Li(O2)4 (02-21) (R-3m), Li-terminated, with 4 O beneath by DFT-r2SCAN -> work function 5.09 eV
BiSb3Se6 (P2_1/m) by r2SCAN+rVV10 with HSE06 band edges -> p type limit above valence band -0.14 eV, n type limit below conduction band 0.20 eV